Calculated properties

DFT (PBEsol) gives a substitutional N dopant paired with a substitutional Sb dopant in Ge-I (experimental lattice constants, q = 0, C_3v point group) a ⟨d(N–Ge)⟩ (defect N, 3 neighbors, 64-site cell, 1 k-point) of 1.956 Å.